Calculated properties

At the Meep, on r2SCAN+U with the gap of HSE06 level, V4O9 (#15) shows a WGP ER (λ = 248 nm) of 47.3 dB and a wire-grid polarizer transmittance at 248 nm of 39 %.

According to r2SCAN+rVV10, PbGe4Te5 (R3m) has an enthalpy of formation of -0.11 eV atom⁻¹.